First-principles data

r2SCAN meta-GGA gives an O atom (bonded to 3 Ga; 2.79 Å from the defect) at interstitial H (charge -1; as a hydroxyl; nearest metals Ga at 2.4 Å, Ga at 2.5 Å, Zn at 2.8 Å, Ga at 2.9 Å and Ga at 3.0 Å) in amorphous Ga-Zn oxide (Ga:Zn = 5:1) (remark: such values missed their lab check; a learned potential made the glass; metals trap two of the electrons; includes a lasting rearrangement of the glass) a nuclear quadrupole coupling constant C_Q of ¹⁷O of 5.37 MHz and an electric field gradient asymmetry parameter of 0.36.
r²SCAN+rVV10 predicts that a shorted FeCAP made of (001)-oriented Pca21 Hf₀.₅Zr₀.₅O₂ and (111)-oriented, titanium-terminated TiN electrodes (8 cation planes thick, ordered alloy, rock-salt TiN strained to fit the film, abrupt single-domain model, polarization counted from cubic fluorite, polarized from bottom to top, with one O vacancy between cation planes 2 and 3 from the bottom, on a site that is fourfold in the bulk, one per 79 Å², neutral cell, planes counted from the interface that the polarization points away from) (remark: not checked against measurements; the film became distorted at an interface) has an out-of-plane polar cation–anion displacement in cation layer 2 of 0.25 Å, an out-of-plane polar cation–anion displacement in cation layer 3 of 0.26 Å, an out-of-plane polar cation–anion displacement in cation layer 4 of 0.26 Å, an out-of-plane polar cation–anion displacement in cation layer 5 of 0.26 Å, an out-of-plane polar cation–anion displacement in cation layer 6 of 0.26 Å and an out-of-plane polar cation–anion displacement in cation layer 7 of 0.18 Å.
HSE06 ΔSCF on r²SCAN+rVV10 geometries predicts that an O atom (in a molecule with no bond to the surface; bonded to H and C; donating an H bond to O) of intact adsorbed EtCOOH on α-cristobalite SiO₂(101) surface with 2.4 OSi(CH3)3 and 2.4 OH groups per nm² (adsorbate coverage of 0.61 per nm²) (remark: not checked against measurements; one of several forms of this termination; at best metastable, as a reacted form is lower) has a core-level O 1s binding-energy shift (relative to O bonded to H and C in gaseous EtCOOH) of -1.59 eV.
DFT (PBEsol) gives the band of the C-C stretch of CH bonded to two C and Hf (mixed with the bend of CH bonded to two C and Hf; the higher in wavenumber of 2 such; 4 modes per cell) at the reacting site after the step O-H* + HfCp2Cl2 → O-Hf(C5H5)2Cl* + HCl on hydroxylated m-HfO₂(1̄11) (2.3 terminal OH and 2.3 μ-OH per nm²) (1.3 nm² supercell) (remark: not checked against measurements; the product may have lower forms) a per-cell infrared absorption intensity for light polarized normal to the surface of 0.4 km/mol.
HSE06 on r²SCAN+rVV10 geometries gives P21/c ZrO₂ with 3.12% of the cations replaced by Y and 3.12% by V (fully relaxed Zr₃₀YVO₆₄ supercell, one special quasi-random structure) (remark: not checked against measurements) a HOMO energy relative to the polar Pca2_1 phase, anion-aligned of 0.03 eV and an E_CBM − E_CBM(polar Pca21 phase), aligned at the anions of -0.03 eV.
PBEsol ΔSCF on r²SCAN+rVV10 geometries gives a surface Zr atom (bonded to 6 O, and to N of the adsorbate; 1.6 Å below the adsorbate-free surface's top heavy atom) beside intact adsorbed 1,2,4-triazole on hydroxylated monoclinic ZrO₂(1̄11) surface (4.5 bridging OH/nm²) (adsorbate coverage of 0.75 per nm²) (remark: its lab check passed, but had no case like this; its calibration, in a metal, may not carry over; less sure for a transition metal in a compound) an E_B(Zr 3d5/2) (adsorbate-free surface E_vac = 0, calibrated to one experimental line) of 185.58 eV.
harmonic transition-state theory on r²SCAN+rVV10//rev-vdW-DF2 gives the bond-breaking step that turns adsorbed HfH(NH)F into adsorbed Hf(NH)F plus hydrogen adatom on Hf/N-terminated HfN(100) (remark: the same calculation in rev-vdW-DF2 missed its lab check on barriers) a log10 of the forward rate constant in s⁻¹ at 200 °C of 5.0, a log10 of the forward rate constant in s⁻¹ at 300 °C of 6.4, a log10 of the forward rate constant in s⁻¹ at 400 °C of 7.3 and a log10 of the reverse rate constant in s⁻¹ at 300 °C, per site at unit coverages of 8.7.
HSE06 hybrid DFT gives one Si atom replacing C in the vicinity of the SiO₂/4H-SiC(112̄0) interface (0.5 Å inside the 4H-SiC as measured from interface 1, site with 4 bonds to Si) (remark: one site in one model; includes a wider rearrangement of the stack; involves a charge that breaks a bond of the interface's own; this method missed its lab check) a defect level (0/-2) above E_V of 4H-SiC of 2.93 eV, an E_C − ε(0/-2) of 4H-SiC of 0.20 eV, a Fermi level above the amorphous SiO₂ VBM at which charge states 0 and -2 have equal formation energy of 5.34 eV and a CTL (0/-2) depth below the a-SiO₂ CBM of 2.13 eV.